Calculated properties

## Si0.5Ge0.5(100)-(2×1), with one H on each dimer atom, etch step (*Si)Ge(OH)3 + H2O(g) + H2O(g) → *SiH + Ge(OH)4(g) + H2O(g) (H2O breaking the last Ge-Si back bond, with a second H2O as the proton's relay; once the site has reacted with 2 H2O), at the Ge that starts bonded to O at 1.78, O at 1.79, O at 1.80 and Si at 2.39 Å, whose 2.39 Å bond breaks, 1.22 nm² cell
r²SCAN+rVV10 results
remark: may include the relief of strain in an etched pit; one random arrangement of the alloy
length of the newly formed Si–H bond in the product: 1.49 Å